Calculated properties

| Compound | System | Theory | HOMO eigenvalue at an interatomic distance of 1.4 Å [eV] | HOMO eigenvalue at an interatomic distance of 1.5 Å [eV] | HOMO eigenvalue at an interatomic distance of 1.6 Å [eV] | HOMO eigenvalue at an interatomic distance of 1.8 Å [eV] | HOMO eigenvalue at an interatomic distance of 2 Å [eV] | HOMO eigenvalue at an interatomic distance of 2.2 Å [eV] |
|---|---|---|---|---|---|---|---|---|
| an isolated pair of neutral Cs and La atoms | lowest electronic state found | scalar-relativistic r²SCAN | -2.97 | -3.35 | -3.50 | -2.65 | -2.68 | -2.68 |